Calculated properties

- InGaAlP₃ (110) (Cmc2₁, orthorhombic), thickness t = 7.7 Å: HISS EA 3.5 eV